DFT results

DFT-PBEsol run on cadmium magnesium zinc oxide (CdMgZnO₃) (Cmc2₁) finished: harmonic mean of the directional hole effective masses = 0.665 m₀, enthalpy of mixing ΔH_mix from the P21 end members CdZn₂O₃ and CdMg₂O₃ = -5.488 meV atom⁻¹
r²SCAN+D3(BJ) run on indium gallium selenide (InGa₃Se₄) (Cm), nanosheet, 2-layer stack finished: harmonic mean of the directional hole effective masses = 3.185 m₀
r²SCAN+rVV10 run on Br1 Cl3 Mo1 O1 (P1) (remark: doubtful) finished: harmonic mean of the directional hole effective masses = 2.693 m₀
DFT-PBEsol run on P2 Pb2 Se6 Sn1 (P3) (remark: doubtful: the gap is so narrow that the bands may be inverted) finished: harmonic mean of the directional hole effective masses = 0.239 m₀
DFT-PBEsol run on nickel platinum fluoride (Ni₂PtF₈) (C2/m) (remark: not the ground state; doubtful) finished: harmonic mean of the directional hole effective masses = 6.719 m₀
DFT (r2SCAN) run on Bi2 Ir2 S1 Te1 (P2₁) finished: harmonic mean of the directional hole effective masses = 0.273 m₀, enthalpy of mixing ΔH_mix from the P213 end members IrBiTe and IrBiS = 58.65 meV atom⁻¹
DFT (LDA) run on strontium tin oxide (SrSnO₂) (Pmmn) (remark: doubtful) finished: harmonic mean of the directional hole effective masses = 1.741 m₀
MS1 run on Y2CI2 (P-3m1) finished: harmonic mean of the directional hole effective masses = 0.507 m₀
DFT (r2SCAN) run on KLi2VO4 (I-42m) (remark: doubtful) finished: harmonic mean of the directional hole effective masses = 2.913 m₀
DFT (r2SCAN) run on cesium indium chloride (Cs₂InCl₅) (I4mm) (remark: doubtful: two programs disagree under PBEsol) finished: harmonic mean of the directional hole effective masses = 2.805 m₀
hybrid DFT (HSE06) run on Cs1 K1 S1 Sr2 Te2 (Cm) finished: harmonic mean of the directional hole effective masses = 0.506 m₀
hybrid DFT (HSE06) run on indium aluminum antimonide (InAl₃Sb₄) (P1) finished: harmonic mean of the directional hole effective masses = 0.188 m₀